Computed values

At the hybrid DFT (HSE06) level, Lu2TlF7 (space group Cmmm) shows a calculated electronic band gap of 6.61 eV.

At the MACE-MPA-0 (machine-learned potential) level, the (10-11) surface of Fe6MgGe4 (space group R-3m) (4.2 Å film) shows a specific surface energy of 1.27 J/m².

According to DFT (r2SCAN), the (111) surface of L12 Pd3Mn (space group Pm-3m) (4.4 Å film) has a magnetic moment per atom of 1.26 μ_B/atom.

At the DFT-LDA level, P substituting for Se (next to 1 Cd and 3 Mg) in MgCdZnSe3 (space group P3m1) (1 in 12) (remark: doubtful) shows a M_tot per cell of 0.000 μ_B and a largest single-site spin moment (m_max) of 0.000 μ_B.

According to hybrid DFT (HSE06), Ga5Rh6Sc (space group Cmmm) (remark: doubtful: it includes the strain energy of another functional's geometry) has a ΔHf of -1.05 eV atom⁻¹.

According to r2SCAN+D4, the neutral In vacancy (next to 2 N) in In4NAs3 (space group Amm2) (32-atom cell, from the pure elements) has a defect formation enthalpy ΔHf of 2.83 eV.

At the WC level, the (0001) surface of Co3Fe2 (space group R-3m) (8.1 Å film) shows a calculated electronic band gap of 0.00 eV.

At the hybrid DFT (HSE06) level, the (100) surface of MgBa2As2 (space group Cmc21) (9.1 Å film) shows a ⟨dNN⟩ of 2.850 angstrom, a separation of the film's two opposite outermost atomic planes of 7.224 angstrom and a minimum distance between any two atoms of 2.581 angstrom.